According to r2SCAN+rVV10, AgBTeSe (I212121) (remark: doubtful: the cell and its end members may not have kept one structure) has an alloy formation enthalpy from the I-42d parent compounds AgBSe2 and AgBTe2 of 6.374 meV per atom.